Computed values

rhombohedral Cs4PI in R-3m by PBEsol → B_0 8 GPa
orthorhombic Al5PAs2Sb2 in Imm2 by PBEsol → B_0 66 GPa
orthorhombic Sr4SiGeO8 in F222 by rigid-ion Morse (force field) → B_0 68 GPa
rhombohedral In5Al2As5Sb2 in R3m by PBEsol → B_0 54 GPa
tetragonal CuGa2PSe2 in I-4m2 by PBEsol → B_0 75 GPa
GaAlSb2 in R3m by PET-OMAD-S (machine-learned potential) → B_0 48 GPa
monoclinic LiCu2VS3Se in Cm by MACE-MPA-0 (machine-learned potential) → B_0 24 GPa
trigonal SrAg2S2 in P-3m1 by HISS+SOC → B_0 60 GPa